First-principles data

## RuTl2 intermetallic in I41/amd
PBE results
energy of formation: 0.5 eV per atom

## Cu2PtWO6 (copper platinum tungsten oxide) in R-3
PBEsol results
energy of formation: -1.1 eV per atom

## ordered Si0.5Ge2.5N4 in Pm
PBEsol results
volume: 12 Å³ per atom

## TiPd2Mg intermetallic in P4/mmm
PBE results
remark: doubtful: the average over energy may be far from the value at the Fermi level itself, and can even change the other way
density of states within about 0.2 eV of the Fermi level: 0.984 states/eV per atom

## BiSb (bismuth antimonide) in R3m, +4.5% biaxial strain in the (11-20) plane
r2SCAN results
energy relative to the unstrained cell: 24.33 meV/atom
mean in-plane stress, positive in tension: 2.302 GPa

## rocksalt GaP in Fm-3m
PBEsol results
energy of formation: -0.1 eV per atom
measured: GaP (zincblende, F-43m): formation enthalpy -100.2 kJ/mol, or -0.5193 eV/atom (298 K)

## YInN2 (yttrium indium nitride) in Cmmm
PBEsol results
lattice constant a: 6.713 Å
lattice constant b: 13.34 Å
lattice constant c: 4.812 Å
density: 7.143 g/cm³
mean distance to the nearest neighbour: 2.341 Å

## InGaAl2AsSb3 in Pm, +2% uniaxial strain along [010]
MACE-MPA-0 (machine-learned potential) results
energy relative to the unstrained cell: 2.145 meV/atom
uniaxial stress, positive in tension: 1.161 GPa

## WMoTe4 in P-6m2, +1.5% biaxial strain in the (0001) plane
rev-vdW-DF2 results
lattice constant a: 3.588 Å
lattice constant c: 13.98 Å
density: 8.419 g/cm³
mean distance to the nearest neighbour: 2.744 Å
shortest distance from Te to its first shell of neighbours: 2.742 Å
longest distance from Te to its first shell of neighbours: 2.746 Å

## Ga3Sb2As in P3m1, +0.75% biaxial strain in the (0001) plane
PBEsol results
strain normal to the (0001) plane: -0.389 %

## BiAl3AsSb in P3m1
LDA results
shear modulus (Hill average): 31.96 GPa
Young's modulus (Hill average): 80.74 GPa
elastic constant C11: 104.0 GPa
elastic constant C12: 36.17 GPa
elastic constant C13: 29.16 GPa
elastic constant C33: 114.3 GPa

## ZrHf2GeO8 in P2/m
PBEsol results
volume: 12 Å³ per atom